{"formula": "an isolated pair of neutral Ne and Au atoms", "case": "lowest electronic state found, spin-unrestricted", "xc": "scalar-relativistic r2SCAN", "expectation value of the S² operator with the atoms 0.25 Å apart": 0.75, "expectation value of the S² operator with the atoms 0.3 Å apart": 0.76, "expectation value of the S² operator with the atoms 0.35 Å apart": 0.76, "expectation value of the S² operator with the atoms 0.4 Å apart": 0.75, "expectation value of the S² operator with the atoms 0.45 Å apart": 0.76, "expectation value of the S² operator with the atoms 0.5 Å apart": 0.76}
{"formula": "amorphous In-Ga-Zn oxide (In:Ga:Zn = 2:3:1)", "case": "In atom (bonded to 5 O; 3.86 Å from the defect) at an O vacancy (charge +2; the missing O was bonded to 2 In, 1 Ga and 1 Zn; nearest metals Ga at 1.7 Å, Zn at 2.1 Å, In at 2.4 Å, In at 2.5 Å and In at 3.5 Å)", "xc": "HSE06 on r2SCAN geometries", "remark": "such values missed their lab check, which had only other elements; a learned potential made the glass; includes a lasting rearrangement of the glass", "nuclear quadrupole interaction constant C_Q(¹¹⁵In) [MHz]": 338}
{"formula": "m-phase Hf0.5Zr0.5O2 (P21/c) containing gadolinium at 3.12% and tantalum at 3.12% of all cations", "case": "zero stress, one Hf15Zr15GdTaO64 special quasirandom structure (SQS)", "xc": "HSE06 on r2SCAN+rVV10 geometries", "remark": "not checked against measurements; 4f levels left out", "computed band gap (counting any defect levels) [eV]": 5.23}
{"formula": "O2 adsorbed on Pt(111)", "xc": "detailed balance with unit sticking on r2SCAN+rVV10//rev-vdW-DF2", "remark": "the same calculation in rev-vdW-DF2 missed its lab check on binding energies", "desorption rate constant at 200 °C, log10(k/s⁻¹)": 7.3, "desorption rate constant at 300 °C, log10(k/s⁻¹)": 8.9, "desorption rate constant at 400 °C, log10(k/s⁻¹)": 10.1}
{"formula": "*SiH4 → *SiH3 + *H on Mo(110) predosed with chlorine to 5.3 atoms nm⁻²", "case": "1.12 nm² surface supercell", "xc": "RPBE//rev-vdW-DF2", "remark": "the layer rearranges into a higher form than its reference, and a lower one may exist; it may split as it lands", "energy barrier for the surface reaction from the adsorbed initial state [eV]": 0.04}
{"formula": "SiO2 on the (001) surface of Si0.75Ge0.25 constrained in plane to the silicon lattice", "case": "Si atom (bonded to 3 O at 1.61 to 1.64 Å and 1 Si at 2.41 Å; 1.2 Å from the defect's centre; 3.3 Å into the amorphous SiO2 from the interface) at an O vacancy (charge 0; 2.7 Å into the amorphous SiO2 from the interface) in a stack", "xc": "HSE06 hybrid DFT", "remark": "one small model of the interface; the alloy is an ordered stand-in", "ground-state IAO charge of Si [e]": 1.40}
{"formula": "bare (10-10)-oriented wurtzite ZnO surface", "case": "etch step CH3Cl(g) → CH3 (on 1 O) + Cl (on 2 Zn) (CH3Cl breaking its C-Cl bond), 1.34 nm² supercell", "xc": "r2SCAN+rVV10", "change in outward dipole moment per cell from the initial surface to the adsorbed products [e Å]": -0.02}
{"formula": "aqueous-phase F⁻ attack that cleaves the Si–N bond of the SiN_x model cluster Si(NH2)3-NHSi(NH2)3", "case": "associative pathway, 3 additional explicit waters, etchant concentration 1 mol/L", "xc": "r2SCAN-D4/SMD//B3LYP-D4", "remark": "this method missed its lab check", "Gibbs free energy of the reactant complex relative to the separated reactants at 25 °C [kJ mol⁻¹]": 19.0, "ΔG_TS1 relative to the sum of the isolated reactants (Si–F bond making, T = 25 °C) [kJ mol⁻¹]": 61.6, "ΔG(INT1, adduct) at 25 °C relative to separated reactants [kJ mol⁻¹]": 38.9, "free energy of the hydrogen-transfer transition state TS2 with respect to the isolated reactants at 25 °C [kJ mol⁻¹]": 59.2, "Gibbs free energy change from the separated reactants to the second intermediate, an adduct, at 25 °C [kJ mol⁻¹]": 53.2, "ΔG(TS3, Si–N cleavage) vs. separated reactants at 25 °C [kJ mol⁻¹]": 62.5}
{"formula": "hcp Ru(10-11) roughened by a half-monolayer strip of its own atoms between two straight steps", "case": "cut with its top layer 0.34 Å above the next, steps about 14.6 Å apart, 79 Å² surface cell", "xc": "LAK + Boltzmann transport", "remark": "the same calculation in r2SCAN missed its lab check", "surface diffuseness 1 − p (0 = fully specular)": 0.649, "Δρ·d per surface, thick-film limit, averaged over current directions [μΩ cm nm]": 5.83, "single-surface contribution to Δρ·d in a thick film with [1-210] current parallel to the steps [μΩ cm nm]": 4.07, "single-surface contribution to Δρ·d in a thick film with [10-1-2] current transverse to the steps [μΩ cm nm]": 7.60}
{"formula": "low-density a-InGaZnO4 (ρ = 5.24 g/cm³)", "case": "O atom (bonded to 1 In, 1 Ga and 1 Zn at 1.87 to 2.10 Å), quenched structure 1, no defects", "xc": "r2SCAN meta-GGA", "remark": "such values missed their lab check; a learned potential made the glass", "¹⁷O QCC (C_Q) [MHz]": 4.90, "electric field gradient asymmetry parameter": 0.52}
{"formula": "3C-SiC", "sg": "F-43m, No. 216", "case": "Ru at the Si position", "xc": "DD-RSH-CAM", "remark": "less sure for a partly filled d or f shell; a charge may not be stable", "(2+/+) double donor level above the valence band [eV]": 0.15, "(2+/+) double donor level below the conduction band [eV]": 2.29}
{"formula": "Si dangling bond back-bonded to three O atoms near the interface of SiO2 on the polar (0001) and (000-1) faces of 4H-SiC", "case": "4.6 Å into the amorphous SiO2 from interface 1, the Si face, (0001), of 4H-SiC against SiO2, total charge 0, reaction: Si• + NH3 → Si-NH2 + H", "xc": "r2SCAN+rVV10", "remark": "one path at one site in one model; the bonds that change differ from those named; not checked against measurements", "reverse barrier [eV]": 0.41}
{"formula": "hydroxyl-terminated α-Al2O3(0001) (15.3 μ-OH/nm²)", "case": "band of the Hf-O stretch of O bonded to two Al and Hf (mixed with the skeletal bend at Al bonded to six O; Al-O stretch of O bonded to two Al and Hf; one mode per cell) at the reacting site before the step O-HfCl3* + H2O → O-HfCl2(OH)* + HCl (earlier: HfCl4 binds at O-H and loses Cl as HCl), 1.4 nm² supercell", "xc": "GGA-PBEsol", "remark": "not checked against measurements; rough, from few k-points", "in-plane infrared intensity Ix + Iy per cell [km/mol]": 250}
{"formula": "ZnO with 25% cation-site Sr doping in the layered-hexagonal (h-BN-type) phase, layers held planar", "case": "zero stress, one Zn36Sr12O48 special quasirandom structure (SQS)", "xc": "HSE06 on r2SCAN+rVV10 geometries", "remark": "not checked against measurements", "total energy relative to the wurtzite structure [meV per formula unit]": 150.1}
{"formula": "amorphous In-Ga-Zn-O (In:Ga:Zn = 1:1:4)", "case": "O atom (bonded to 1 Ga and 3 Zn at 1.92 to 2.24 Å), quenched structure 1, no defects", "xc": "r2SCAN with semicore states", "remark": "such values missed their lab check; a learned potential made the glass", "¹⁷O QCC (C_Q) [MHz]": 1.69}
{"formula": "gaseous ZrI4", "case": "name: zirconium tetraiodide", "xc": "ωB97X-D3(BJ)", "E_ZPE [eV]": 0.080, "lowest harmonic vibrational frequency [cm-1]": 44, "highest harmonic vibrational frequency [cm-1]": 288}
{"formula": "hydrogen-passivated Si0.5Ge0.5(100)-2×1 surface (one H on each dimer atom)", "case": "surface Ge atom (bonded to H and 2 Ge, and to C of the adsorbate; 0.1 Å above the adsorbate-free surface's top heavy atom) beside reacted CO (inserted into a surface Ge-Si bond), coverage 0.82 × 10¹⁴ cm⁻²", "xc": "HSE06 ΔSCF on r2SCAN+rVV10 geometries", "remark": "one random arrangement of the alloy; a 3p hole stands in for the 3d one; other products may be lower", "Ge 3d5/2 BE (vs. E_vac of the adsorbate-free surface, one-point calibration to experiment) [eV]": 33.92, "Ge 3d5/2 binding energy shift relative to the substrate peak [eV]": 0.23}
{"formula": "the gas-phase ion-pair formation e⁻ + AlH2Me → AlH2⁺ + CH3⁻ + e⁻", "xc": "CCSD(T)//ωB97X-D3(BJ)", "remark": "not checked against measurements", "thermochemical onset at 0 K [eV]": 10.54}
{"formula": "amorphous In-Ga-Zn oxide (In:Ga:Zn = 1:1:2)", "case": "O atom (bonded to 2 In and 1 Zn; 3.20 Å from the defect) at an O vacancy (charge 0; the missing O was bonded to 2 In and 2 Zn; nearest metals Zn at 1.7 Å, In at 1.7 Å, In at 2.3 Å, Zn at 3.0 Å and Ga at 3.5 Å)", "xc": "HSE06 on r2SCAN geometries", "remark": "such values missed their lab check; a learned potential made the glass; the structure isn't a minimum in HSE06", "¹⁷O QCC (C_Q) [MHz]": 5.88}
{"formula": "Ge(110) covered with hydrogen except at the reacting site", "case": "band of the Ge-H stretch of GeH bonded to three Ge (one mode per cell) at the reacting site before the step SiH3CH3(g) → SiH2CH3* + H* (at two bonded surface atoms (bare Ge and bare Ge)), 1.4 nm² supercell", "xc": "r2SCAN+rVV10", "remark": "not checked against measurements; this method's intensities are noisy on Si and Ge, and weak ones by twofold or more", "out-of-plane IR intensity per cell [km/mol]": 12}
{"formula": "a-Si3N4 with 4.3 NH2/nm² and 4.3 NH/nm²", "case": "reaction N-H* + Ru(dmpd)2 → N-Ru(dmpd)* + Hdmpd (Ru(dmpd)2 = bis(2,4-dimethylpentadienyl)ruthenium) at a full inhibitor layer of acetic acid (bound by AcOH + NH2* → C2H3O2* + NH3; 4.3 per nm²), 1.16 nm² surface unit cell", "xc": "rev-vdW-DF2//r2SCAN+rVV10", "remark": "not checked against measurements; a spectator ligand has slipped on or left its metal; its edge-sharing tetrahedra may be unusually reactive; one patch of a glass that a learned potential made; the slab has a lower form", "ΔEr for forming the adsorbed products from the non-interacting reactants [eV]": 2.43}
{"formula": "gas-phase ligand exchange between Ir(CH2CHCH2)(CO)3 and SiH2Cl2 to form IrCl(CO)3 and SiH2ClCH2CHCH2", "xc": "r2SCAN-D4//ωB97X-D3(BJ)", "remark": "not checked against measurements", "enthalpy of reaction at 298 K [kJ mol⁻¹]": 35.1}
{"formula": "non-crystalline In-Zn oxide of metal composition In:Zn = 1:1", "case": "O atom (bonded to 3 In and 1 Zn; 2.78 Å from the defect) at an O vacancy (charge 0; the missing O was bonded to 4 In; nearest metals In at 1.9 Å, In at 2.1 Å, In at 2.2 Å, In at 2.4 Å and Zn at 3.5 Å)", "xc": "r2SCAN meta-GGA", "remark": "such values missed their lab check; a learned potential made the glass; it may ionize in a larger cell", "¹⁷O QCC (C_Q) [MHz]": 2.35, "electric field gradient asymmetry parameter": 0.53}
{"formula": "bare NiSi(010), in the setting Pnma, whose b is the shortest axis", "case": "surface Ni atom (bonded to 4 Si, and to Cl of the adsorbate; 0.2 Å above the adsorbate-free surface's top heavy atom) beside reacted WCl6 (split into Cl4W (on Ni and Si) and 2 × Cl (on Si)), coverage 0.89 per nm²", "xc": "PBEsol ΔSCF on r2SCAN+rVV10 geometries", "remark": "its lab check passed, but had no case like this; the thin slab distorts; the surface is metastable, as it has a lower form; other products may be lower", "Ni 2p3/2 binding energy shift relative to the substrate peak [eV]": -0.79}
{"formula": "TaSi2", "sg": "P6222, No. 180", "case": "substitutional Si on the Ta site at a stacking fault on the (0001) plane, displacement vector 1/6[2-1-10]", "xc": "r2SCAN meta-GGA", "remark": "not checked against measurements; a lower structure may be missing", "E_seg at the site nearest the fault plane, negative for binding [eV]": -0.051, "change in fault energy per 1% of sites, estimated for a dilute random solid solution [mJ/m²]": 0.9}
{"formula": "gas-phase reaction SnH2Et2 → SnH2Et + Et", "xc": "PBE0-D3(BJ)", "interatomic distance from tin to the carbon atom of the leaving ligand in the reactant [Å]": 2.156, "total WMBO to the leaving ligand": 0.89, "relaxed force constant of the cleaved bond, before cleavage [N/m]": 205, "net charge on the dissociating ligand in the undissociated reactant from Bader analysis [e]": -0.36, "electronic bond dissociation energy without fragment relaxation [kJ mol⁻¹]": 307}
{"formula": "N2 adsorbed at the bare (10-10) facet of AlN", "case": "molecularly adsorbed at 1.08 per nm²", "xc": "r2SCAN+rVV10", "surface preparation energy (distortion to the adsorption geometry) [eV]": 0.03, "adsorbate deformation energy [eV]": 0.00, "E_int between the deformed adsorbate and surface [eV]": -0.51, "ΔEc,nl on adsorption (nonlocal dispersion term) [eV]": -0.11, "ΔZPE of adsorption [eV]": 0.05, "maximum harmonic frequency of the adsorbate [cm-1]": 2396}
{"formula": "I in place of one Si atom 5.4 Å below the Si-terminated C49-TiSi2(021) surface", "case": "axes a < c < b", "xc": "BEEF-vdW on rescaled rev-vdW-DF2 geometries", "remark": "the same calculation in rev-vdW-DF2 missed its lab check on pure metals; the real surface would probably be partly covered by its own adatoms", "substitution energy ΔE_sub (I source: HI gas minus 0.5 H2, Si sink: solid Si) [eV]": 3.72}
{"formula": "amorphous Ta2O5 with 4.7 OH/nm²", "case": "reaction Hacac → acac* + H* (by O-H scission; Hacac = acetylacetone (enol)), lateral cell area 1.27 nm², under 10 Pa of gas", "xc": "transition-state theory on r2SCAN+rVV10", "remark": "this method missed its lab check on sticking probabilities; one patch of a glass that a learned potential made; the slab has a lower form; with estimated vibrations", "log10 A (s⁻¹), reaction from the adsorbed state, 250 °C": 12.7, "log10 of the first-order rate constant for reaction of the adsorbed species, in s⁻¹, at 250 °C": 11.1}
{"formula": "a free-standing (110) film of 3 cation layers cut from cubic (Fm-3m) ZrO2", "case": "bare, held to its symmetry", "xc": "HSE06 on r2SCAN+rVV10 geometries", "remark": "not checked against measurements; keeps its phase only while its symmetry is held; the k-mesh can miss a band edge", "ionisation energy I (mean of top and bottom faces) [eV]": 5.09, "mean electron affinity of the two faces [eV]": 1.50, "computed band gap (counting any surface states) [eV]": 3.59}
{"formula": "loss of Cl⁻ from TiHCl2 on gas-phase electron attachment to leave neutral TiHCl", "xc": "ωB97M-V//ωB97X-D3(BJ)", "remark": "not checked against measurements", "thermochemical onset at 0 K [eV]": 0.99}
{"formula": "AlMe2Cl adsorbed on fluorinated monoclinic HfO2(-111), with 18.3 F per nm²", "case": "molecularly adsorbed at 0.76 per nm²", "xc": "rev-vdW-DF2//r2SCAN+rVV10", "remark": "not checked against measurements; counts from the monomer, though the vapour can be largely dimers; the surface is metastable, as it has a lower form; a bond of the surface opens", "adsorption energy (negative if bound) [eV]": -1.16}